DFT results

Q: What does r2SCAN+rVV10 give for initially bare anatase TiO2(101), after replacing 5.2 O per nm² by S (1.16 nm² cell) (remark: from a provisional projection)?
A: The ⟨ICOHP⟩ of S–Ti bonds, added S bound to 2 Ti is -4.32 eV and the mean S-Ti bond order (ICOBI) for added S bonded to 2 Ti is 1.03.